[r2SCAN+rVV10] vitreous HfSiO₄, reaction Hf-O + CH3OH → Hf-OCH3 + H-O of one molecule with one Hf-O bond, transition-state structure, one representative bond of initial length 2.02 Å between the attacked Hf (bound to 6 O) and the departing O (bound to 3 Hf, at 113° and 147° to the bond) (remark: a learned potential made the glass; other bonds change too; the attacked bond doesn't fully break): Bader charge of the attacked Hf = 2.66 e, Bader charge of the leaving O = -1.35 e, Bader charge of the molecule's O = -1.22 e, Bader charge of the transferred H = 0.62 e
[r2SCAN+rVV10] vitreous Hf₂Si₂O₅N₂, reaction Hf-O + HCl → Hf-Cl + H-O of one molecule with one Hf-O bond, at one 2.24 Å bond picked for a low transition state, with the attacked Hf bonded to 3 O and 2 N, and the leaving O to 1 Si and 2 Hf at angles of 110° and 112° to the bond, before the molecule comes (remark: a learned potential made the glass): Bader charge of the attacked Hf = 2.42 e, Bader charge of the leaving O = -1.52 e